DFT results

formula & symmetry & theory & remark & mean electron effective mass [m_e] \\
\hline
RbKOsO$_2$F$_4$ & Cm, #8 & PBEsol & - & 4.26 \\
YSc$_2$H$_3$I$_6$ & Cm, #8 & optB86b-vdW & doubtful & 1.28 \\